DFT results

Crystal & Method & Remark & Reaction enthalpy at 298 K [eV] \\
\hline
reaction Ti(N(CH3)2)3Cp(g) + Si2H6(g) → TiSi2(s) + 3 CH3NCH2(g) + 5/2 C2H4(g) + 2 H2(g) & ωB97M-V with measured sublimation enthalpies and rev-vdW-DF2's formation energy of the solid & this method missed its lab check & 2.57 \\